First-principles data

[optB88-vdW//rev-vdW-DF2] surface reaction cyclo[C(CH3)CH(O)CHCHCH]* → (MeCp)* + O* over the (100) surface of Ir (remark: not checked against measurements): reaction energy (each species adsorbed separately) = -0.75 eV
[rev-vdW-DF2] reaction Rh(EtCp)(cod)* + O* → Rh(cyclo[CH2CH2CHCHCH2CHCHCH])(EtCp)* + OH* on Rh(100), cod: 1,5-cyclooctadiene (remark: this method puts whole depositions too far uphill; an adsorbed state has a lower form, perhaps behind a barrier; a bond is so stretched that an adsorbate may be little more than its pieces): reaction energy (each species adsorbed separately) = -2.02 eV
[RPBE//rev-vdW-DF2] reaction Al(iPr-amd)(CH3)* → Al(iPr-amd)* + CH3* on Al/Cu-terminated η2-CuAl(001) (axes b < c < a), iPr-amd: N,N'-diisopropylacetamidinate (remark: this method puts whole depositions too far uphill): reaction energy (each species adsorbed separately) = 0.12 eV
[RPBE//rev-vdW-DF2] bond scission in adsorbed CH2C(CH2)NH2 yielding CH2C(CH2)NH* + H* on the Ni/Si termination of NiSi(010) (Miller indices for b < a < c) (remark: not checked against measurements): reaction energy (each species adsorbed separately) = -0.17 eV
[optB88-vdW//rev-vdW-DF2] reaction Ru(CH3C(CH2)CHC(CH2)CH2)(dmpd)* → Ru(dmpd)* + CH3C(CH2)CHC(CH2)CH2* on Ru(10-15), dmpd: 2,4-dimethylpentadienyl (remark: this method puts whole depositions too far uphill): reaction energy (each species adsorbed separately) = -0.93 eV
[optB88-vdW//rev-vdW-DF2] loss of one N(CH3)2 ligand from Al(N(CH3)2)2(Me-amd)* to give Al(N(CH3)2)(Me-amd)* + N(CH3)2* on RuAl(110) (Al/Ru-terminated), Me-amd: N,N'-dimethylacetamidinate (remark: this method puts whole depositions too far uphill): reaction energy (each species adsorbed separately) = -0.30 eV
[ωB97M-V//r2SCAN+rVV10] α-cristobalite SiO2(101) with 4.9 single silanols per nm², reaction O-V(NEtMe)3* → O-V(NEtMe)(NMeCHMe)* + HNEtMe (hydrogen transfer between ligands; following O-H* + V(NEtMe)4 → O-V(NEtMe)3* + HNEtMe; the grafted V is bonded to one O of the surface), 1.63 nm² cell (remark: not checked against measurements): reaction energy (to the separated products) = 1.54 eV, reaction energy (to the separated products, at the best site found) = 1.44 eV, reaction energy (to the adsorbed products, before desorption) = 0.62 eV, desorption energy of the gaseous product = 0.93 eV
[rev-vdW-DF2] surface reaction cyclo[CH2CHCHCHCHCH](ads) → C6H6(ads) + H(ads) on Pt(111) (remark: not checked against measurements): reaction energy (each species adsorbed separately) = -0.38 eV